We ran r²SCAN on the (411) twin boundary in rutile SnO2 (remark: a lower structure may exist) and found that its shortest O–O interatomic distance is 2.47 Å, its shortest O–Sn separation is 1.94 Å and its shortest Sn–Sn interatomic distance is 3.01 Å.
We ran r²SCAN on the (-211) twin boundary in the monoclinic phase of ZrO₂ (remark: a lower structure may exist) and found that its shortest O–O interatomic distance is 2.45 Å, its shortest O–Zr separation is 1.96 Å and its shortest Zr–Zr interatomic distance is 3.27 Å.